Calculated properties

PtCoNaO4 (010) (Pmmn), ISPIN = 1
functional: r²SCAN
surface energy γ: 0.57 J/m2

Ba6PtGeP (C2), (101) surface
functional: r²SCAN
remark: perhaps lowered by a distortion
surface energy γ: 0.33 J/m2

Sc2In8O11 (I4/m), (130) surface
functional: r²SCAN
surface energy γ: 0.92 J/m2

LiMoOCl2F3 (C2/m), (011) surface
functional: r2SCAN+rVV10
surface energy γ: 0.14 J/m2

TaNb6Al (R-3m), (12-32) surface
functional: r²SCAN
surface energy γ: 2.46 J/m2

elpasolite ErNaCs2F6 (100), different surface termination
functional: r²SCAN
surface energy γ: 0.49 J/m2

ScPb2SbO6 (201) (Pa-3)
functional: r²SCAN
surface energy γ: 1.07 J/m2

Ru2B (P63/mmc), (10-10) surface
functional: r²SCAN
surface energy γ: 2.86 J/m2

ordered CsTa0.4Nb0.6O2F2 (001) (I4/m)
functional: r²SCAN
surface energy γ: 0.16 J/m2

SnGeTe2 (R3m), (11-20) surface
functional: r²SCAN
surface energy γ: 0.29 J/m2

ordered Ca3Al2Sb3.75As0.25 (001) (Pm)
functional: r²SCAN
remark: may be polar
surface energy γ: 0.61 J/m2

Au2Ca (031) (Imma)
functional: GGA-PBEsol
surface energy γ: 0.90 J/m2

Nb4AgLi3O12 (100) (Im-3)
functional: r²SCAN
surface energy γ: 1.56 J/m2

MnZnS2 (100) (P-4m2)
functional: r²SCAN
surface energy γ: 0.59 J/m2

AlLa2O4 (101) (I4/mmm)
functional: r²SCAN
surface energy γ: 1.07 J/m2

AgCu4CdSn2Te4Se4 (P-42m), (100) surface
functional: GGA-PBEsol
surface energy γ: 0.45 J/m2

PbPo (Fm-3m), (331) surface
functional: r2SCAN+rVV10
surface energy γ: 0.45 J/m2

Ga2OCl4 (P-1), (1-11) surface
functional: r2SCAN+rVV10
surface energy γ: 0.22 J/m2

YOF (11-1) (P2/c)
functional: r²SCAN
surface energy γ: 1.11 J/m2

Sc4Se3S2 (001) (C2/m)
functional: r2SCAN+rVV10
surface energy γ: 0.69 J/m2

PtCo3Fe8 (211) (I4/mmm)
functional: r²SCAN
surface energy γ: 2.70 J/m2

WTeSe (P63mc), (10-13) surface
functional: r2SCAN+rVV10
remark: may be polar
surface energy γ: 0.91 J/m2

SnGeSeS (Pmc21), (012) surface
functional: r2SCAN+rVV10
surface energy γ: 0.36 J/m2

orthorhombic SnS (100) (Pnma)
functional: r2SCAN+rVV10
surface energy γ: 0.27 J/m2

Cu5S2Cl3 (0001) (P3m1)
functional: r²SCAN
surface energy γ: 0.04 J/m2

Be2NiCo (001) (Pmc21)
functional: r²SCAN
surface energy γ: 2.50 J/m2

RuZnO4 (010) (P2/c)
functional: r²SCAN
surface energy γ: 0.59 J/m2

marcasite-type RuAs2 (101) (Pnnm)
functional: r²SCAN
surface energy γ: 1.39 J/m2

Ga3SiAs3 (R3), (3-1-24) surface
functional: r²SCAN
surface energy γ: 0.83 J/m2

KF (10-12) (P63/mmc)
functional: r²SCAN
surface energy γ: 0.37 J/m2

Al6Zn8Cu3Ca2 (10-11) (R-3m)
functional: GGA-PBEsol
surface energy γ: 1.13 J/m2

SnNa2GeS3 (001) (Cm)
functional: r²SCAN
remark: may be polar
surface energy γ: 0.32 J/m2